Simulation summary

| formula | symmetry | system | theory | remark | formation energy [eV/atom] |
|---|---|---|---|---|---|
| HfScMn4Al8 | P4/mmm, no. 123 | - | HSE | doubtful: it includes the strain energy of another functional's geometry | -0.16 |
| ZnTa2O6 | P42/mnm | - | MS0 | doubtful: it includes the strain energy of another functional's geometry | -2.63 |
| Ti2NbCo3 | Imma | - | GGA-PBEsol | - | -0.34 |
| Hf2Ta3VC6 | C2/m, no. 12 | - | PET-OMat-S (machine-learned potential) | - | -0.73 |
| ordered ZrRh6Al0.5Ga0.5 | I4/mmm, no. 139 | - | GGA-PBEsol | - | -0.53 |
| Rb2KNb3O9 | P3m1 | - | DFT-LDA | - | -2.91 |
| YAlSi2 | P-3m1, no. 164 | - | r2SCAN+SOC | doubtful: it includes the strain energy of another functional's geometry | -0.50 |
| Bi2Sb4STe8 | Cm | sheet, 1 layer | PET-MAD-S 1.6 (machine-learned potential) | doubtful: it includes the strain energy of another functional's geometry | -0.18 |
| HfNb2Ir9 | P-3m1, no. 164 | - | revTPSS | doubtful: it includes the strain energy of another functional's geometry | -0.67 |
| Zr6Al2GaN3 | C2/m | - | r²SCAN | - | -1.18 |
| La3Ag2Zn | P4/mmm, no. 123 | - | r2SCAN+SOC | - | -0.30 |
| LiFeN | Pmn2_1, no. 31 | - | DFT-LDA | doubtful: it includes the strain energy of another functional's geometry | -0.78 |